Calculated properties

InP (indium phosphide), Cu_{i} defect, q = +1 / DFT-PBEsol / Cu–P distance to the 3 nearest P neighbors 2.39 Å / Cu–In distance to the 3 nearest In neighbors 2.79 Å / d(Cu–P) for the 4th nearest P atom 3.18 Å / interatomic distance r between Cu and its 4th–6th closest In atoms 3.39 Å